formula & system & method & Bader charge on Hf in the ground state [e] & final-state Bader charge of Hf, including the core-hole charge [e] \\
\hline
HfO$_2$($\bar{1}$11) (monoclinic, hydroxylated, 2.3 terminal OH nm⁻² + 2.3 bridging OH nm⁻²) & surface Hf atom (bonded to 6 O, and to Cl of the adsorbate; 1.6 Å below the adsorbate-free surface's top heavy atom) beside intact adsorbed HfCp2Cl2, adsorption density 0.76 nm⁻² & r²SCAN on r²SCAN+rVV10 geometries & 2.65 & 2.78 \\